Computed values

La3HfBi5 [P63/mcm]
functional: PBEsol, Reuss's bound at 300 K
BR (300 K, PBEsol): 58.8 GPa

orthorhombic Ba₆Ti₅GeO₁₈ [#38]
functional: r2SCAN+rVV10
crystal density: 6.23 g cm⁻³
E_hull (compound itself excluded from the hull): 19 meV atom⁻¹
cohesive energy per atom: 6.42 eV per atom

hexagonal K₂GaNbO₅ [#194]
functional: DFT-r2SCAN
V/N: 15.0 A^3/atom

tetragonal Li₂CdBr₄ [#121]
functional: evGW0 from r2SCAN
evGW0 direct band gap: 6.28 eV